DFT results

Zn2Cr5(PO4)6 (P-1)
functional: r²SCAN+U
P–O nearest-neighbor distance: 1.49 Å
Cr–O nearest-neighbor distance: 1.89 Å
Zn–O nearest-neighbor distance: 1.92 Å

monoclinic Ba3LaAl2O8 (P2/c)
functional: r2SCAN
Bader partial charge averaged over Ba sites: 1.58 e
Bader partial charge averaged over La sites: 2.11 e
Bader partial charge averaged over Al sites: 2.54 e
Bader partial charge averaged over O sites: -1.49 e